DFT results

α-Al2O3 (R-3c), Hf on Al's site, charge 0, spin 1/2, about C3 symmetry, nucleus: Al with 6 O at 1.82 to 1.99 Å, 2.91 Å from the atom with the most spin, mean of 3 alike / r²SCAN on HSE06 geometries (remark: the isotropic part lacks core polarization) / ²⁷Al isotropic hyperfine coupling constant 13.1 MHz / axial part b of the aluminum-27 hyperfine interaction (A∥ = A_iso + 2b) 0.46 MHz
2H-AlN, vacancy on the aluminum sublattice, charge -2, spin 1/2, about Cs symmetry, nucleus: Al with 4 N at 1.80 to 1.93 Å, 4.98 Å from the atom with the most spin, mean of 2 alike / PBEsol on HSE06 geometries (remark: the isotropic part lacks core polarization) / ²⁷Al isotropic hyperfine coupling constant -2.22 MHz / axial part b of the aluminum-27 hyperfine interaction (A∥ = A_iso + 2b) 0.69 MHz